Computed values

CaW2O6 (space group C2/m, No. 12); r2SCAN+U; lattice vibrational free energy at 50 K 68 meV atom⁻¹; lattice vibrational free energy at 100 K 66 meV atom⁻¹; lattice vibrational free energy at 200 K 56 meV atom⁻¹; lattice vibrational free energy at 298 K 39 meV atom⁻¹; lattice vibrational free energy at 600 K -48 meV atom⁻¹; lattice vibrational free energy at 1000 K -219 meV atom⁻¹
Y3ScS6 (space group P2_1/m, No. 11); r²SCAN; lattice vibrational free energy at 50 K 38 meV atom⁻¹; lattice vibrational free energy at 100 K 35 meV atom⁻¹; lattice vibrational free energy at 200 K 21 meV atom⁻¹; lattice vibrational free energy at 298 K -4 meV atom⁻¹; lattice vibrational free energy at 600 K -123 meV atom⁻¹; lattice vibrational free energy at 1000 K -338 meV atom⁻¹
NaBaPdH3 (space group P6_3/mmc, No. 194); r²SCAN; lattice vibrational free energy at 50 K 81 meV atom⁻¹; lattice vibrational free energy at 100 K 77 meV atom⁻¹; lattice vibrational free energy at 200 K 61 meV atom⁻¹; lattice vibrational free energy at 298 K 37 meV atom⁻¹; lattice vibrational free energy at 600 K -71 meV atom⁻¹; lattice vibrational free energy at 1000 K -266 meV atom⁻¹
BaB2Se6 (space group Cmce); r²SCAN; lattice vibrational free energy at 50 K 42 meV atom⁻¹; lattice vibrational free energy at 100 K 36 meV atom⁻¹; lattice vibrational free energy at 200 K 14 meV atom⁻¹; lattice vibrational free energy at 298 K -17 meV atom⁻¹; lattice vibrational free energy at 600 K -154 meV atom⁻¹; lattice vibrational free energy at 1000 K -392 meV atom⁻¹
ordered Ba0.5Sr0.5TiN2 (space group P4mm, No. 99); r²SCAN; lattice vibrational free energy at 50 K 62 meV atom⁻¹; lattice vibrational free energy at 100 K 60 meV atom⁻¹; lattice vibrational free energy at 200 K 49 meV atom⁻¹; lattice vibrational free energy at 298 K 31 meV atom⁻¹; lattice vibrational free energy at 600 K -63 meV atom⁻¹; lattice vibrational free energy at 1000 K -243 meV atom⁻¹
Mg4B6O12S (space group I-43m, No. 217); r²SCAN; lattice vibrational free energy at 50 K 110 meV atom⁻¹; lattice vibrational free energy at 100 K 110 meV atom⁻¹; lattice vibrational free energy at 200 K 106 meV atom⁻¹; lattice vibrational free energy at 298 K 97 meV atom⁻¹; lattice vibrational free energy at 600 K 43 meV atom⁻¹; lattice vibrational free energy at 1000 K -77 meV atom⁻¹
Ba2GeP2 (space group P21/c); r2SCAN+rVV10; lattice vibrational free energy at 50 K 28 meV atom⁻¹; lattice vibrational free energy at 100 K 23 meV atom⁻¹; lattice vibrational free energy at 200 K 0.0 meV atom⁻¹; lattice vibrational free energy at 298 K -33 meV atom⁻¹; lattice vibrational free energy at 600 K -179 meV atom⁻¹; lattice vibrational free energy at 1000 K -432 meV atom⁻¹
LiBa2AlS4 (space group P2_1/m, No. 11); r2SCAN+rVV10; lattice vibrational free energy at 50 K 39 meV atom⁻¹; lattice vibrational free energy at 100 K 35 meV atom⁻¹; lattice vibrational free energy at 200 K 17 meV atom⁻¹; lattice vibrational free energy at 298 K -11 meV atom⁻¹; lattice vibrational free energy at 600 K -137 meV atom⁻¹; lattice vibrational free energy at 1000 K -362 meV atom⁻¹
Cs2RbAs2Cl9 (space group P-3m1, No. 164); r2SCAN+rVV10; lattice vibrational free energy at 50 K 22 meV atom⁻¹; lattice vibrational free energy at 100 K 15 meV atom⁻¹; lattice vibrational free energy at 200 K -13 meV atom⁻¹; lattice vibrational free energy at 298 K -53 meV atom⁻¹; lattice vibrational free energy at 600 K -217 meV atom⁻¹; lattice vibrational free energy at 1000 K -494 meV atom⁻¹
cubic trilithium bismuthide; r²SCAN; lattice vibrational free energy at 50 K 39 meV atom⁻¹; lattice vibrational free energy at 100 K 35 meV atom⁻¹; lattice vibrational free energy at 200 K 18 meV atom⁻¹; lattice vibrational free energy at 298 K -10 meV atom⁻¹; lattice vibrational free energy at 600 K -135 meV atom⁻¹; lattice vibrational free energy at 1000 K -359 meV atom⁻¹
arsenic dioxide (space group P-1, No. 2); r2SCAN+rVV10; lattice vibrational free energy at 50 K 76 meV atom⁻¹; lattice vibrational free energy at 100 K 75 meV atom⁻¹; lattice vibrational free energy at 200 K 66 meV atom⁻¹; lattice vibrational free energy at 298 K 50 meV atom⁻¹; lattice vibrational free energy at 600 K -31 meV atom⁻¹; lattice vibrational free energy at 1000 K -192 meV atom⁻¹
Mg2Ir5ZnB2 (space group P4/mbm, No. 127); r²SCAN; lattice vibrational free energy at 50 K 44 meV atom⁻¹; lattice vibrational free energy at 100 K 41 meV atom⁻¹; lattice vibrational free energy at 200 K 26 meV atom⁻¹; lattice vibrational free energy at 298 K 1 meV atom⁻¹; lattice vibrational free energy at 600 K -116 meV atom⁻¹; lattice vibrational free energy at 1000 K -329 meV atom⁻¹
Hf2FePtSb2 (space group I-42d); r²SCAN; lattice vibrational free energy at 50 K 29 meV atom⁻¹; lattice vibrational free energy at 100 K 25 meV atom⁻¹; lattice vibrational free energy at 200 K 5 meV atom⁻¹; lattice vibrational free energy at 298 K -25 meV atom⁻¹; lattice vibrational free energy at 600 K -163 meV atom⁻¹; lattice vibrational free energy at 1000 K -405 meV atom⁻¹
CoAl4B2O10 (space group P2_1/c, No. 14); r2SCAN+U; lattice vibrational free energy at 50 K 101 meV atom⁻¹; lattice vibrational free energy at 100 K 100 meV atom⁻¹; lattice vibrational free energy at 200 K 97 meV atom⁻¹; lattice vibrational free energy at 298 K 89 meV atom⁻¹; lattice vibrational free energy at 600 K 35 meV atom⁻¹; lattice vibrational free energy at 1000 K -88 meV atom⁻¹
zirconium selenite (space group P2_1/c, No. 14); r²SCAN; lattice vibrational free energy at 50 K 67 meV atom⁻¹; lattice vibrational free energy at 100 K 64 meV atom⁻¹; lattice vibrational free energy at 200 K 51 meV atom⁻¹; lattice vibrational free energy at 298 K 31 meV atom⁻¹; lattice vibrational free energy at 600 K -66 meV atom⁻¹; lattice vibrational free energy at 1000 K -250 meV atom⁻¹
CsHoZnTe3 (space group Cmcm, No. 63); r2SCAN+rVV10; lattice vibrational free energy at 50 K 16 meV atom⁻¹; lattice vibrational free energy at 100 K 8 meV atom⁻¹; lattice vibrational free energy at 200 K -24 meV atom⁻¹; lattice vibrational free energy at 298 K -68 meV atom⁻¹; lattice vibrational free energy at 600 K -247 meV atom⁻¹; lattice vibrational free energy at 1000 K -544 meV atom⁻¹
LiLa2HO3 (space group Immm, No. 71); r²SCAN; lattice vibrational free energy at 50 K 72 meV atom⁻¹; lattice vibrational free energy at 100 K 70 meV atom⁻¹; lattice vibrational free energy at 200 K 60 meV atom⁻¹; lattice vibrational free energy at 298 K 42 meV atom⁻¹; lattice vibrational free energy at 600 K -49 meV atom⁻¹; lattice vibrational free energy at 1000 K -223 meV atom⁻¹
ordered InSb0.75As0.25 (space group P-43m, No. 215); r2SCAN+rVV10; lattice vibrational free energy at 50 K 22 meV atom⁻¹; lattice vibrational free energy at 100 K 15 meV atom⁻¹; lattice vibrational free energy at 200 K -13 meV atom⁻¹; lattice vibrational free energy at 298 K -51 meV atom⁻¹; lattice vibrational free energy at 600 K -214 meV atom⁻¹; lattice vibrational free energy at 1000 K -490 meV atom⁻¹
stannous metaphosphate (space group Cc, No. 9); r²SCAN; lattice vibrational free energy at 50 K 91 meV atom⁻¹; lattice vibrational free energy at 100 K 89 meV atom⁻¹; lattice vibrational free energy at 200 K 78 meV atom⁻¹; lattice vibrational free energy at 298 K 61 meV atom⁻¹; lattice vibrational free energy at 600 K -23 meV atom⁻¹; lattice vibrational free energy at 1000 K -186 meV atom⁻¹
Gd4Zr3O12 (space group P1, No. 1); r²SCAN; lattice vibrational free energy at 50 K 60 meV atom⁻¹; lattice vibrational free energy at 100 K 58 meV atom⁻¹; lattice vibrational free energy at 200 K 49 meV atom⁻¹; lattice vibrational free energy at 298 K 31 meV atom⁻¹; lattice vibrational free energy at 600 K -61 meV atom⁻¹; lattice vibrational free energy at 1000 K -239 meV atom⁻¹
YPt2Sn (space group P6_3/mmc, No. 194); r²SCAN; lattice vibrational free energy at 50 K 21 meV atom⁻¹; lattice vibrational free energy at 100 K 15 meV atom⁻¹; lattice vibrational free energy at 200 K -11 meV atom⁻¹; lattice vibrational free energy at 298 K -49 meV atom⁻¹; lattice vibrational free energy at 600 K -209 meV atom⁻¹; lattice vibrational free energy at 1000 K -482 meV atom⁻¹
CrVMo2O6 (space group R3, No. 146); r2SCAN+U; lattice vibrational free energy at 50 K 70 meV atom⁻¹; lattice vibrational free energy at 100 K 69 meV atom⁻¹; lattice vibrational free energy at 200 K 63 meV atom⁻¹; lattice vibrational free energy at 298 K 50 meV atom⁻¹; lattice vibrational free energy at 600 K -27 meV atom⁻¹; lattice vibrational free energy at 1000 K -183 meV atom⁻¹
Cs4HF3 (space group Pm-3m, No. 221); r2SCAN+rVV10; lattice vibrational free energy at 50 K 29 meV atom⁻¹; lattice vibrational free energy at 100 K 21 meV atom⁻¹; lattice vibrational free energy at 200 K -7 meV atom⁻¹; lattice vibrational free energy at 298 K -47 meV atom⁻¹; lattice vibrational free energy at 600 K -209 meV atom⁻¹; lattice vibrational free energy at 1000 K -483 meV atom⁻¹
Ba2ZnAs2 (space group Cmc21); r2SCAN+rVV10; lattice vibrational free energy at 50 K 20 meV atom⁻¹; lattice vibrational free energy at 100 K 13 meV atom⁻¹; lattice vibrational free energy at 200 K -14 meV atom⁻¹; lattice vibrational free energy at 298 K -53 meV atom⁻¹; lattice vibrational free energy at 600 K -218 meV atom⁻¹; lattice vibrational free energy at 1000 K -495 meV atom⁻¹